Computed values

formula, symmetry, system, method, remark, result, measured
Li5TiNAs2, "P4/mmm, tetragonal", -, GGA-PBEsol, "doubtful: the k-mesh, or the interpolation on it, may be too coarse", density of states N(E) averaged over approximately EF ± 0.2 eV 0.137 states/eV per atom, -
TaSiGe2, P3m1, -, GGA-PBEsol, -, density of states N(E) averaged over approximately EF ± 0.2 eV 0.778 states/eV per atom, -
L10 MnAl, -, in the unit cell of MnGa, r²SCAN, -, density of states N(E) averaged over approximately EF ± 0.2 eV 0.515 states/eV per atom; average band velocity magnitude at EF 5.303 10⁵ m/s; spin polarisation of the electronic states near the Fermi level -44.81 %; maximum spin magnetic moment on a single atom 2.835 μB, "unstrained MnAl (τ, P4/mmm): ordered moment 1.94 μB (for Mn)"
monteponite (CdO), -, -, GGA-PBEsol, doubtful, density of states N(E) averaged over approximately EF ± 0.2 eV 0.046 states/eV per atom, -
W5Co, Cmmm, at 7.5 GPa, WC, -, density of states N(E) averaged over approximately EF ± 0.2 eV 0.900 states/eV per atom; spin polarisation of the electronic states near the Fermi level -18.38 %; maximum spin magnetic moment on a single atom 1.195 μB, -
Ti-Zn compound Ti3Zn, "Pmm2, orthorhombic", -, revTPSS, -, density of states N(E) averaged over approximately EF ± 0.2 eV 0.992 states/eV per atom; average band velocity magnitude at EF 1.519 10⁵ m/s, -
hafnium zirconium molybdenum carbide Hf2ZrMoC4, "C2/m, monoclinic", -, DFT-LDA, -, density of states N(E) averaged over approximately EF ± 0.2 eV 0.358 states/eV per atom, -
C15 CaAl2, -, -, LAK, -, density of states N(E) averaged over approximately EF ± 0.2 eV 0.396 states/eV per atom, -
cobalt nickel germanide Co3NiGe4, "R3, rhombohedral", -, GGA-PBEsol, "doubtful: the k-mesh, or the interpolation on it, may be too coarse", density of states N(E) averaged over approximately EF ± 0.2 eV 0.437 states/eV per atom, -
β-brass (CuZn), "Pm-3m, cubic", at 5 GPa, revPBE+D3(BJ), -, density of states N(E) averaged over approximately EF ± 0.2 eV 0.246 states/eV per atom; average band velocity magnitude at EF 13.54 10⁵ m/s; direction-averaged Drude plasma frequency 9.720 eV; ⟨ρλ⟩ (orientational average) 7.107 10⁻¹⁶ Ω m², -
SnPtTe4, P2/m, "+2.4% uniaxial strain along [010], other dimensions held", GGA-PBEsol, -, "density of states N(E) averaged over approximately EF ± 0.2 eV 0.385 states/eV per atom; ΔE vs. the undeformed cell 5.503 meV atom⁻¹; uniaxial stress (+ tensile, − compressive) 2.715 GPa", -
scandium nickel telluride Sc6NiTe2, "P-62m, hexagonal", -1.6% axial strain in the [11-20] direction, GGA-PBEsol, -, "density of states N(E) averaged over approximately EF ± 0.2 eV 1.213 states/eV per atom; ΔE vs. the undeformed cell 0.654 meV atom⁻¹; uniaxial stress (+ tensile, − compressive) -1.140 GPa", -
platinum palladium silicide PtPd3Si4, "Pm, monoclinic", -, AM05, -, density of states N(E) averaged over approximately EF ± 0.2 eV 0.247 states/eV per atom, -
Ta-Ti-Ru-Co compound TaTiRu2Co2, "Imm2, orthorhombic", "-4.5% equibiaxial strain in (010), other strain components zero", rev-vdW-DF2, -, density of states N(E) averaged over approximately EF ± 0.2 eV 1.111 states/eV per atom; ΔE vs. the undeformed cell 110.5 meV atom⁻¹; mean in-plane stress σ∥ (positive = tensile) -31.92 GPa, -
molybdenum nitride Mo2N, "R-3m, rhombohedral", shear strain of +1.12% between the [0001] and [1-100] directions, GGA-PBEsol, -, density of states N(E) averaged over approximately EF ± 0.2 eV 0.561 states/eV per atom; average band velocity magnitude at EF 4.157 10⁵ m/s; ΔE vs. the undeformed cell 0.519 meV atom⁻¹; τ_shear 1.316 GPa, -
lanthanum cadmium indium carbide La6CdInC2, "P4/mmm, tetragonal", biaxially strained by +2.4% in the (110) plane, GGA-PBE, -, density of states N(E) averaged over approximately EF ± 0.2 eV 0.935 states/eV per atom, -
Ir-Co compound IrCo2, "P-3m1, trigonal", -, GGA-PBEsol, -, density of states N(E) averaged over approximately EF ± 0.2 eV 0.954 states/eV per atom; spin polarisation of the electronic states near the Fermi level -19.50 %; maximum spin magnetic moment on a single atom 1.650 μB, -
CoPt3GeSi3, "Pm, monoclinic", biaxially strained by +1% in the (010) plane, r2SCAN+rVV10, -, density of states N(E) averaged over approximately EF ± 0.2 eV 0.271 states/eV per atom; ΔE vs. the undeformed cell 2.348 meV atom⁻¹; mean in-plane stress σ∥ (positive = tensile) 2.664 GPa, -
Hg2Sb2Te5, P-3m1, "+2% biaxial strain in the (0001) plane, other dimensions held", PBE+D3(BJ), doubtful, density of states N(E) averaged over approximately EF ± 0.2 eV 0.253 states/eV per atom; ΔE vs. the undeformed cell 7.970 meV atom⁻¹, -
vanadium oxide V2O5, "I4/mmm, tetragonal", at 1.5 GPa, DFT-LDA, -, density of states N(E) averaged over approximately EF ± 0.2 eV 0.310 states/eV per atom, -
Fe3RhN, Pm-3m, -, GGA-PBEsol, doubtful, density of states N(E) averaged over approximately EF ± 0.2 eV 1.102 states/eV per atom; elastic stiffness c11 366.4 GPa; elastic stiffness c12 119.6 GPa; Poisson's ratio from the Hill-averaged bulk and shear moduli 0.286; longitudinal wave velocity of the polycrystalline aggregate 6.188 km/s, -
TiReS4, P-6m2, -, GGA-PBE, -, density of states N(E) averaged over approximately EF ± 0.2 eV 0.721 states/eV per atom, -
GaAlNAs, "P3m1, trigonal", -, GGA-PBEsol, -, density of states N(E) averaged over approximately EF ± 0.2 eV 0.104 states/eV per atom, -
molybdenum cobalt sulfide Mo2CoS4, "C2/m, monoclinic", biaxially strained by +1% in the (010) plane, GFN1-xTB (tight binding), -, density of states N(E) averaged over approximately EF ± 0.2 eV 0.731 states/eV per atom; ΔE vs. the undeformed cell 1.989 meV atom⁻¹; mean in-plane stress σ∥ (positive = tensile) 1.979 GPa, -